Computed values

HISS run on Ga4BAs3Sb2 in R3m, (11-20) surface, 4.0 Å film finished: electron affinity (EA) = 3.6 eV